DFT results

Q: What does PBEsol give for orthorhombic PbBi2TiO6 [Pmm2, No. 25]?
A: The heat of formation is -1.66 eV per atom.

Task: estimate the PBE0 result for cubic MgZnSc4O8 [F-43m, No. 216].
Answer: calculated bandgap energy 6.11 eV